Calculated properties

Crystal & Symmetry & Theory & Result \\
\hline
LaScN2 & P3m1 & DFT-r2SCAN & ρ 5.947 g/cm³; mean NN distance 2.421 Å; lattice parameter a 3.452 Å; c-axis length 17.20 Å; ⟨dNN⟩ (La site, 6-fold coordination) 2.562 Å \\
SnGe2C5 & R3m, No. 160 & DFT-r2SCAN & ρ 5.735 g/cm³; mean NN distance 1.756 Å; lattice parameter a 3.198 Å; c-axis length 31.79 Å; ⟨dNN⟩ (C site, 4-fold coordination) 1.895 Å \\